Computed values

DFT-r2SCAN run on Ni3Sn4 (C2/m), Ni3Sn4-type structure, axes b < c < a, β = 105°, in shear on (001) along [010], other stresses relaxed finished: strain along the plane normal under 17% shear = 0.5 %, strain along the plane normal under 17.5% shear = 0.6 %, strain along the plane normal under 17.9% shear = 0.7 %, strain along the plane normal under 18.4% shear = 1.3 %, strain along the plane normal under 19.2% shear = 1.5 %, strain along the plane normal under 21% shear = 1.5 %